Crystal & Case & Functional & Remark & Net Ru growth per cycle (100 °C) [atoms/nm²] & Net Ru growth per cycle (200 °C) [atoms/nm²] \\
\hline
thermal ALD of Ru on Ru(0001) from Ru(EtCp)(dmpd), then O2, then NH3 & doses: 10 Pa for 2 s then 100 Pa for 10 s then 100 Pa for 10 s, with 5 s purges, dmpd: 2,4-dimethylpentadienyl & a mean-field microkinetic model on optB88-vdW//rev-vdW-DF2 (worse than guessing on published processes) & this model missed its lab check; the model has no sink for the precursor's carbon, so any that stays limits growth; no growth of Ru, with solid RuO2 favoured; that may be false, as this functional puts deposition too far uphill & 0.00 & 0.00 \\